HfS2/ZrSe2 heterobilayer by r2SCAN+rVV10 with HSE06 band edges -> electron barrier from the lower sheet into the upper 0.0590 eV
GeBi2Te4/HfNCl heterobilayer by r2SCAN+rVV10 with HSE06 band edges -> electron barrier from the lower sheet into the upper -0.539 eV